DFT results

Crystal	Space group	Method	Remark	Conduction-band effective mass [m0]
Sr4AlGa3O10	Fmm2	DFT (PBEsol)	-	0.27
LaSbO4	I41/a	r2SCAN meta-GGA	-	0.48
Mn3V2O8	P-1	vdW-DF-cx	doubtful	2.77
Rb2HgTe	Fm-3m	DFT (PBEsol)	doubtful	0.37